DFT results

SrGa₂O₄ [P2₁/c, No. 14]
functional: DFT (r2SCAN)
ε∞: 3.17
ionic contribution to the dielectric constant: 6.70
optical index n: 1.78
birefringence: 0.039
normal-incidence reflectance below the band gap: 0.079
electronic polarizability: 10.1 Å³ per formula unit